Computed values

Crystal, Case, Theory, Remark, "EB(Ir 4f7/2) (EF = 0, calibrated to one experimental line) [eV]", Ir 4f7/2 binding energy shift relative to the substrate peak [eV], Ir 4f7/2 initial-state shift vs. the substrate line [eV], ΔBE_final(Ir 4f7/2) vs. substrate peak [eV]
"Ir(111), with a quarter layer of O in fcc hollows (2×2)", "surface Ir atom (bonded to 9 Ir, and to F of the adsorbate; 1.2 Å below the adsorbate-free surface's top heavy atom; one of 3 alike) beside reacted ClF3 (split into Cl (on Ir) and 3 × F (on Ir)), coverage 0.98 per nm²", r²SCAN ΔSCF on r²SCAN+rVV10 geometries, "its lab check passed, but had no case like this; other products may be lower", 60.80, -0.01, -0.04, 0.03